Simulation summary

Compound, Case, Theory, Remark, Result
(2×1)-reconstructed Si(100) carrying one Cl on every dimer atom, "etch step (*Si)SiCl3 → *SiCl + SiCl2(g) (SiCl2 leaving; once the site has reacted with 2 Cl2; Ge in place of one of the site's Si neighbours), simulation cell with a 1.18 nm² cross-section parallel to the surface", transition-state theory on ωB97M-V//r²SCAN+rVV10, r2SCAN+rVV10 missed its lab check on barriers; includes the strain of a crowded layer, "log10 of the rate constant of the barrier-crossing step at 25 °C, with k in s⁻¹ -3.0; log10 of the rate constant of the barrier-crossing step at 250 °C, with k in s⁻¹ 3.9; log10 of the rate constant of the barrier-crossing step at 600 °C, with k in s⁻¹ 7.6"
"clean Si(001)-2×1, strained by −3.0% in its plane", "reaction Ge (adatom) + Si (top layer) → Ge (top layer) + Si (adatom) (an adatom's exchange into the top layer), 2.22 nm² cell", transition-state theory on HSE06-D3(BJ)//r²SCAN+rVV10, not checked against measurements; a spin crossing wasn't calculated; a structure isn't fully relaxed; its electronic state is in doubt, log10 of k in 1/s for the activated step at a temperature of 400 °C 2.6; log10 of k in 1/s for the activated step at a temperature of 600 °C 5.0; log10 of k in 1/s for the activated step at a temperature of 800 °C 6.5; log10 of k in 1/s for the activated step at a temperature of 1000 °C 7.6
SiO₂(101) surface (α-cristobalite) bearing 4.9 OH/nm² as single silanols, "reaction O-H* + SiMe3Cl → O-SiMe2Cl* + CH4 (first ligand exchange), cell cross-section 1.63 nm² parallel to the surface", transition-state theory on HSE06-D3(BJ)//r²SCAN+rVV10, r2SCAN+rVV10 missed its lab check on barriers; a lower path may exist; other bonds change too, common logarithm of the rate constant in s⁻¹ for the adsorbed reactant to cross the barrier at 300 °C -4.4; common logarithm of the rate constant in s⁻¹ for the adsorbed reactant to cross the barrier at 400 °C -2.0
"InP(100)-(2×2), ending in P dimers with one H each", "etch step *In + *PH + HF(g) + H2O(g) → *In-F + *PH-H + H2O(g) (HF splitting its H-F bond over In and PH, with H2O as the proton's relay), 1.39 nm² cell", transition-state theory on r²SCAN+rVV10, not checked against measurements, "lg(k/s⁻¹) at 25 °C, reactant already adsorbed 0.2; lg(k/s⁻¹) at 250 °C, reactant already adsorbed 5.0; lg(k/s⁻¹) at 600 °C, reactant already adsorbed 7.6"